DFT results

bare (100) face of TiN, reaction [C5H8N]* + Ru(EtCp)2 → EtCp* + [C5H8N]Ru(EtCp)* (Ru(EtCp)2 = bis(ethylcyclopentadienyl)ruthenium) at a full inhibitor layer of pentanenitrile (bound by BuCN → C5H8N* + ½ H2; 2.8 per nm²), less one molecule per cell,, 1.78 nm² of surface per supercell
functional: optB88-vdW//r²SCAN+rVV10
remark: not checked against measurements; from a constrained structure, not a true saddle; its electronic state is in doubt; the constraint may raise the top
transition-state energy relative to the separated reactants: 1.36 eV
reaction barrier from the adsorbed state: 2.97 eV

amorphous HfO₂ surface with an OH density of 6.7 nm⁻², reaction ZnEt2 → ZnEt* + Et* (ZnEt2 = diethylzinc), 1.19 nm² of surface per supercell
functional: r²SCAN+rVV10
remark: this method missed its lab check on barriers; one patch of a glass that a learned potential made
reaction barrier from the adsorbed state: 0.53 eV
transition-state energy relative to the separated reactants: -0.54 eV

clean (0001) facet of Ru, reaction [C6H5N]H* + Hf(NEtMe)4 → [C6H5N]Hf(NEtMe)3* + HNEtMe (Hf(NEtMe)4 = tetrakis(ethylmethylamido)hafnium) at a full inhibitor layer of aniline (bound by aniline → C6H6N* + ½ H2; 1.9 per nm²), 10 Pa gas pressure, 1.57 nm² cell
functional: transition-state theory on rev-vdW-DF2//r²SCAN+rVV10
remark: not checked against measurements; with estimated vibrations
Arrhenius-form activation energy for release of the gaseous product from the surface at 250 °C: 0.76 eV
lg(k_des/s⁻¹) for gaseous product desorption, T = 250 °C: 13.0

amorphous SiO2 with 4.1 OH per nm², tris(cyclopentadienyl)lanthanum adsorbed on a full inhibitor layer of (dimethylamino)trimethylsilane (bound by SiMe3(NMe2) + H* → SiC3H9* + C2H7N; 2.8 per nm²), less one molecule per cell,, 1.45 nm² cell, gas at 10 Pa
functional: transition-state theory on optB88-vdW//r²SCAN+rVV10
remark: not checked against measurements; one patch of a glass that a learned potential made; the slab has a lower form; with estimated vibrations
log10 θ_mol,eq (fractional, non-reactive) at 250 °C: -2.2

clean (110) facet of W, reaction [C6H6N]* + HfCp2Cl2 → Cl* + [C6H6N]Hf(C5H5)2Cl* (HfCp2Cl2 = dichlorobis(cyclopentadienyl)hafnium) at a full inhibitor layer of aniline (bound by aniline → C6H6N* + ½ H2; 2.7 per nm²), 1.48 nm² of surface per supercell
functional: r²SCAN+rVV10
remark: not checked against measurements; an unconfirmed saddle
transition-state energy relative to the separated reactants: 0.41 eV
reaction barrier from the adsorbed state: 1.33 eV